Computed values

Within r²SCAN, an O atom (bonded to 1 In and 2 Ga; 2.80 Å from the defect) at an O vacancy with two H 4.0 and 5.8 Å away (charge +2; as one H on metal and a hydroxyl; the missing O was bonded to 3 Ga; the metals nearest to the vacant site are Ga at 2.1 Å, Ga at 2.2 Å, Ga at 2.6 Å, Ga at 2.8 Å and Ga at 3.0 Å) in a-In-Ga-O (cation ratio In:Ga = 1:5) (remark: not checked against measurements; a learned potential made the glass; includes a lasting rearrangement of the glass; without the cell's charged background, about 0.2 eV higher per unit of positive charge; with the core hole its sign may differ) is found to have an initial-state O 1s binding-energy shift (relative to its element's mean in the defect-free film) of 0.66 eV and an initial-state O 1s binding-energy shift (relative to the same atom without the defect) of 0.48 eV.
Within rev-vdW-DF2, the reaction W((CH3)3CN)2(N(CH3)2)2(g) + 12 O2(g) → W(s) + 12 CO2(g) + 15 H2(g) + 2 N2(g) (remark: this method missed its lab check, putting depositions too far uphill) is found to have an electronic reaction energy of -41.14 eV, a reaction free energy with each gas at 1 bar (200 °C) of -52.99 eV, a reaction free energy with each gas at 1 bar (300 °C) of -54.90 eV and a reaction free energy with each gas at 1 bar (400 °C) of -56.84 eV.
a single Pd adatom on Rh(111) was studied in PBEsol (remark: the same calculation in r2SCAN+rVV10 missed its lab check on metal adatoms), where its adsorption energy from the free atom (negative if bound) equals -3.717 eV.
the reaction Si3H8* → SiH3SiH2* + SiH3* on Ni-terminated δ-Ni2Si(100) (axes b < a < c) precovered with 2.9 CH2CHCH2 per nm² (periodic surface cell of 1.05 square nanometres) was studied in rev-vdW-DF2 (remark: not checked against measurements; the layer rearranges into a higher form than its reference, and a lower one may exist; an adsorbate has partly split; it may split as it lands), where its reaction energy (each species adsorbed separately) equals -0.78 eV.
Within r2SCAN with half a core hole, an O atom (of a hydroxyl; neighbours Ga at 1.91 Å (which has 4 O), Zn at 2.02 Å (4 O); H at 0.984 Å; 0.98 Å from the defect) at interstitial H (charge +1; as a hydroxyl; nearest metals Ga at 2.5 Å, Zn at 2.5 Å, Zn at 2.8 Å, Ga at 3.0 Å and Zn at 3.3 Å) in amorphous Ga-Zn oxide (Ga:Zn = 1:2) (remark: such values missed their lab check; a learned potential made the glass; includes a lasting rearrangement of the glass) is found to have a shift of the onset of the O K-edge absorption (relative to the same atom without the defect) of 2.06 eV and a shift of the centroid of the O K-edge absorption (relative to the same atom without the defect) of 1.47 eV.
An O atom (bonded to 2 Ga and 1 Zn; 3.14 Å from the defect) at interstitial H (charge -1; as H on metal; nearest metals Zn at 1.5 Å, Zn at 2.0 Å, Zn at 2.7 Å, Zn at 2.8 Å and Zn at 3.0 Å) in amorphous Ga-Zn oxide (Ga:Zn = 1:5) was studied in r²SCAN (remark: not checked against measurements; a learned potential made the glass; usually not the lowest form at this charge; without the cell's charged background, about 0.2 eV higher per unit of positive charge; with the core hole its sign may differ), where its initial-state O 1s binding-energy shift (relative to its element's mean in the defect-free film) equals -0.03 eV and its initial-state O 1s binding-energy shift (relative to the same atom without the defect) equals 0.06 eV.
An interstitial H atom complexed with a W-on-Hf substitution (H_i–W_Hf) in baddeleyite-type HfO2 (charge -1, spin 1, about C1 symmetry, nucleus: O with 3 Hf at 2.15 to 2.19 Å and 1 W at 2.28 Å, 2.28 Å from the atom with the most spin) was studied in r2SCAN on HSE06 geometries (remark: in a test radical the isotropic part was over 25% off the all-electron value), where its isotropic ¹⁷O hyperfine coupling a equals -11.0 MHz and its axial ¹⁷O hyperfine coupling b (A∥ = a + 2b) equals -2.76 MHz.
the reaction Si3H8* → SiH3SiH2* + SiH3* on Co/Si-terminated CoSi(100) precovered with 3.2 Me-amd per nm² (1.56 nm² cell, Me-amd: N,N'-dimethylacetamidinate) was studied in rev-vdW-DF2 (remark: this method missed its lab check on clean surfaces' barriers; the layer has a lower arrangement that the search missed; the barrier may be far too high, as the path may not begin at the reactant's lowest pose; the barrier may be too low, as DFT didn't follow the whole path; the clean surface's cell may differ in width), where its energy of the transition state less that on the clean surface, both relative to the gas equals 4.00 eV.
Within rev-vdW-DF2, the reaction SiH3N(C(CH3)(NCH3))(CH3)* → SiH2N(C(CH3)(NCH3))(CH3)* + H* on Sc/Si-terminated ScSi(010) (axes c < a < b) (remark: this method missed its lab check; it probably has a faster way to split) is found to have an activation barrier from the adsorbed reactant of 0.32 eV and an energy of the transition state relative to the gas-phase reactant of -2.04 eV.
Within ωB97M-V//ωB97X-D3(BJ), the gas-phase dissociation CrCp(OH) → CrCp + OH (remark: not checked against measurements) is found to have a bond dissociation energy at 0 K of 4.44 eV.
Within DD-PBE0 on HSE06 geometries, C on O's site next to Ti on Hf's site in HfZrO4 (space group Pc) (polar orthorhombic phase, Hf and Zr in alternate (001) planes, charge -1, spin 1/2, on the O site with 2 Hf and 1 Zr at a mean 2.11 Å, about C1 symmetry, nucleus: Zr with 6 O at 2.03 to 2.32 Å and 1 C at 2.27 Å, 2.27 Å from the atom with the most spin) (remark: hardly checked against measurements for such a metal; this charge is never the stable one; the isotropic part is numerically unsure by about 3 MHz; the isotropic part lacks core polarization) is found to have an isotropic ⁹¹Zr hyperfine coupling a of -1.22 MHz.
A Zn-on-Ga substitution complexed with a Li-on-Ga substitution (Zn_Ga–Li_Ga) in monoclinic Ga2O3 (charge 0, spin 1/2, on the Ga site with 4 O at a mean 1.84 Å and the Ga site with 4 O at a mean 1.84 Å, about C1 symmetry, nucleus: O with 2 Ga at 1.87 to 1.98 Å and 1 Li at 1.93 Å, with the most spin) was studied in r2SCAN on HSE06 geometries (remark: in a test radical the isotropic part was over 25% off the all-electron value), where its isotropic ¹⁷O hyperfine coupling a equals -106 MHz and its axial ¹⁷O hyperfine coupling b (A∥ = a + 2b) equals -95.1 MHz.
CH3OH on Ru(10-15) with 1.2 DMBD nm⁻² preadsorbed (1.69 nm² cell, dmbd: 2,3-dimethylbutadiene) was studied in RPBE//rev-vdW-DF2 (remark: the same calculation in rev-vdW-DF2 missed its lab check on clean surfaces), where its adsorption energy (negative if bound) equals -0.30 eV.
An ordered monolayer of the carboxylic acid C8H8O2 (R-COOH → RCOO* + H*, R = benzyl, H* on a surface anion) on clean wurtzite ZnO(10-10) was studied in optB88-vdW on rev-vdW-DF2 geometries (remark: this kind of calculation missed its lab check), where its packing density with the lowest energy per molecule (out of 2.39, 2.98 and 3.98) equals 2.39 molecules/nm².
Within r²SCAN, Co at the Σ5 (310)[001] symmetric tilt grain boundary in fcc Ir (substituting for Ir, 1.07 solute atoms per nm²) (remark: the solute's site lies off the boundary plane) is found to have a shortest Co-Ir distance of 2.44 Å, a Bader charge of the Co solute of 0.56 e and an expansion normal to the boundary, relative to the clean one of -0.03 Å.
Within r2SCAN ΔSCF, C on B's site next to Si on B's site in h-BN (space group P63/mmc) (at the measured lattice, charge 0, atom: C with 3 N at 1.33 to 1.40 Å, part of the defect) (remark: such values missed their lab check; less sure, as charge may have moved towards the hole) is found to have a core-level C 1s binding-energy shift (relative to C on N's site at charge -1) of 7.97 eV and a final-state (screening) part of the C 1s shift (relative to C on N's site at charge -1) of -0.73 eV.